Rh₂ZnSn₄ (R3̄m, No. 166), silver at the zinc position, 1 in every 4 substituted
functional: r²SCAN
substitution energy: 0.17 eV

VWN₂ (P3m1, No. 156), titanium at the vanadium position (site 3 of 3), 1 in every 12 substituted
functional: r2SCAN+rVV10
remark: doubtful: it includes the strain energy of another functional's geometry
substitution energy: -1.25 eV

cubic stannous telluride, selenium at the tin position, 1 in every 16 substituted
functional: r²SCAN
substitution energy: 1.59 eV

SrCa₂Zn₂ (P4/mbm, No. 127), gallium at the zinc position, 1 in every 12 substituted
functional: BEEF-vdW
remark: doubtful: it includes the strain energy of another functional's geometry
substitution energy: -0.27 eV

AuBiOS (Cmme, No. 67), tin at the bismuth position, 1 in every 8 substituted
functional: MACE-MPA-0 (machine-learned potential)
substitution energy: -0.08 eV

Cd₇SSe₂Te₄ (Cm, No. 8), manganese at the cadmium position (site 4 of 7), 1 in every 14 substituted
functional: r²SCAN
substitution energy: -0.30 eV

MnNi₃Se₄ (P4̄3m, No. 215), arsenic at the selenium position, 1 in every 16 substituted
functional: GAM
substitution energy: 0.43 eV

beta-zirconium monosilicide (Cmcm, No. 63), cobalt at the silicon position, 1 in every 12 substituted
functional: HSE
substitution energy: 1.92 eV

trichromium silicide (Cr₃Si) (Pm3̄n, No. 223), iridium at the chromium position, 1 in every 24 substituted
functional: r²SCAN
substitution energy: 0.31 eV

La₆P₅S (C2/m, No. 12), hafnium at the lanthanum position (site 2 of 2), 1 in every 18 substituted
functional: r2SCAN+SOC
remark: doubtful: it includes the strain energy of another functional's geometry
substitution energy: 1.85 eV

Au₅Ag (P6̄m2, No. 187), platinum at the silver position, 1 in every 4 substituted
functional: rev-vdW-DF2
remark: doubtful: it includes the strain energy of another functional's geometry
substitution energy: 0.20 eV

C15 TiCo₂, gold at the cobalt position, 1 in every 16 substituted
functional: HSE
remark: doubtful: it includes the strain energy of another functional's geometry
substitution energy: -9.43 eV

tantalum disulphide (TaS₂) (R3̄m, No. 166), tellurium at the sulfur position (site 2 of 2), 1 in every 16 substituted
functional: r2SCAN+D3(BJ)
substitution energy: 1.50 eV

trimagnesium dinitride (Mg₃N₂) (Ia3̄, No. 206), ruthenium at the magnesium position, 1 in every 24 substituted
functional: r2SCAN+D3(BJ)
substitution energy: 4.76 eV

Al₄Zr₂C₅ (R3̄m, No. 166), ruthenium at the zirconium position, 1 in every 8 substituted
functional: AM05
remark: doubtful: it includes the strain energy of another functional's geometry
substitution energy: 4.02 eV

BaZrAs₂O₈ (P3̄, No. 147), germanium at the arsenic position, 1 in every 6 substituted
functional: PET-OMat-S (machine-learned potential)
substitution energy: 0.40 eV